tetragonal In2Ga2AlSb5 (I-4m2), (100) facet, 8.9 Å film by HSE06 hybrid DFT → surface energy 0.48 J/m2
trigonal TiTa2WN4 (P3m1), (11-20) facet, 4.3 Å film by r2SCAN meta-GGA → surface energy 3.17 J/m2